First-principles data

Formula	Space group	System	Theory	Calculated bandgap energy [eV]
MgAu₂Bi	No. 123	(110) surface plane, t_film = 4.8 Å	HSE12s	0.00
FrNa₂Bi	-	thin (010)-oriented layer, approximately 8 Å thick, indexed in the ordered unit cell, with K on the outermost Na sites	HSE06 hybrid DFT	0.32
YCuO₃	No. 62	-	HSE12	2.16
Rh₂Pt₃	No. 139	(110) surface plane, t_film = 7.7 Å	HISS	0.00
strontium fluorotitanate (SrTiF₆)	No. 225	(110) surface plane, t_film = 9.1 Å	HISS	6.33
Sr2RhZn	R3m	(11-20) surface, 8.6 Å film	HSE12s	0.00
Ti5Ru4Rh	P4/mmm	(110) surface, 4.3 Å film	HSE12	0.00
CuSbS₃	No. 12	-	BEEF-vdW	0.24